Within r²SCAN, LiHoMgWN4 (space group I-4) is found to have a d$_{h}$ of 0.0 pC/N, a maximum shear piezoelectric coefficient of 27.1 pC/N and a max. thickness-shear k² of 7.5 %.